Gold-197 Mössbauer spectra of LaAuGa₂Al (No. 44) was studied in r2SCAN, where its quadrupole splitting (Au) equals -0.30 mm/s, its field gradient Vzz (Au) equals -2.84 ×10²¹ V/m² and its field gradient's asymmetry (Au) equals 0.05.

Within r2SCAN, the 197Au Mössbauer spectrum of Pt4AuZn (P4/mmm) is found to have a quadrupole splitting (Au) of -0.24 mm/s, a field gradient Vzz (Au) of -2.25 ×10²¹ V/m² and a field gradient's asymmetry (Au) of 0.00.

Iridium-193 Mössbauer spectra of Y₂IrGa (No. 123) was studied in r2SCAN, where its quadrupole splitting (Ir) equals 0.91 mm/s, its field gradient Vzz (Ir) equals 5.89 ×10²¹ V/m² and its field gradient's asymmetry (Ir) equals 0.00.

Within r2SCAN, gold-197 Mössbauer spectra of Zr₂PdAu (No. 123) is found to have a quadrupole splitting (Au) of -1.86 mm/s, a field gradient Vzz (Au) of -17.5 ×10²¹ V/m² and a field gradient's asymmetry (Au) of 0.00.

Within r2SCAN, gold-197 Mössbauer spectra of Ag₂AuSb (No. 139) is found to have a quadrupole splitting (Au) of 0.15 mm/s, a field gradient Vzz (Au) of 1.44 ×10²¹ V/m² and a field gradient's asymmetry (Au) of 0.00.

Within r2SCAN+rVV10, gold-197 Mössbauer spectra of BaAu₂GeSe₄ (No. 23) is found to have a quadrupole splitting (Au) of -4.17 mm/s, a field gradient Vzz (Au) of -39.3 ×10²¹ V/m² and a field gradient's asymmetry (Au) of 0.08.

Gold-197 Mössbauer spectra of AuIn₅ (No. 12) was studied in r2SCAN, where its quadrupole splitting (Au) equals -0.70 mm/s, its field gradient Vzz (Au) equals -6.51 ×10²¹ V/m² and its field gradient's asymmetry (Au) equals 0.33.

Within r2SCAN, gold-197 Mössbauer spectra of AgAuTeS₃ (No. 11) is found to have a quadrupole splitting (Au) of 2.82 mm/s, a field gradient Vzz (Au) of 26.5 ×10²¹ V/m² and a field gradient's asymmetry (Au) of 0.15.

Gold-197 Mössbauer spectra of CsAuO₂ (No. 63) was studied in r2SCAN, where its quadrupole splitting (Au) equals -1.63 mm/s, its field gradient Vzz (Au) equals -14.3 ×10²¹ V/m² and its field gradient's asymmetry (Au) equals 0.68.

The 197Au Mössbauer spectrum of LaAuGe (P-6m2) was studied in r2SCAN, where its quadrupole splitting (Au) equals 4.27 mm/s, its field gradient Vzz (Au) equals 40.3 ×10²¹ V/m² and its field gradient's asymmetry (Au) equals 0.00.

Within r2SCAN, gold-197 Mössbauer spectra of Ca₂AuAl (No. 11) is found to have a quadrupole splitting (Au) of -2.05 mm/s, a field gradient Vzz (Au) of -18.0 ×10²¹ V/m² and a field gradient's asymmetry (Au) of 0.69.

The 193Ir Mössbauer spectrum of Hf2RuIr (P4/mmm) was studied in r2SCAN, where its quadrupole splitting (Ir) equals -1.17 mm/s, its field gradient Vzz (Ir) equals -7.56 ×10²¹ V/m² and its field gradient's asymmetry (Ir) equals 0.00.